Computed values

Formula	Space group	Method	net spin moment [μB/atom]
KAlH4	Cmcm	r²SCAN	0.0
K2FeSe2	Ibam	r2SCAN+rVV10	0.0
MgIn2Te4	I-4	GGA-PBE	0.0
AlPdLa	P-62m, hexagonal	r²SCAN	0.0
ZrGdH4	P4/mmm, tetragonal	r²SCAN	1.2
AgCaI3	P-3m1, trigonal	r²SCAN	0.0
BaMg2Sb2	I4/mmm	r2SCAN+rVV10	0.0
PdSeS	C2/m, monoclinic	r2SCAN+rVV10	0.0
FeMgLiH7	Pmn21, orthorhombic	r²SCAN	0.0
Mg3Zn3N4	I213	HSE	0.0
CsRbAt2	R-3m	r²SCAN	0.0
CsNaHgTe2	I-4m2	r²SCAN	0.0
ScF3	Pm-3m	r2SCAN+rVV10	0.0
CsNaH2	P4/nmm	r²SCAN	0.0
CoCuKSe2	Cccm, orthorhombic	GGA-PBE	0.0
Co2C	Pnnm	GGA-PBE	0.0
AlZr2Te2	I4/mmm	GGA-PBE	0.0
CaAs	P-62m, hexagonal	r²SCAN	0.0
CaMnO2Cl	Cmcm	r2SCAN+U	0.0
RhSr2Si3	Fmmm, orthorhombic	r²SCAN	0.0
LiFeMo2O8	P-1	r2SCAN+U	0.0
Fe3O7As	R3m, rhombohedral	r2SCAN+U	0.0
NbLiN2	Fdd2, orthorhombic	r²SCAN	0.0
Sn2FeF7	Cmcm, orthorhombic	r2SCAN+U+rVV10	0.0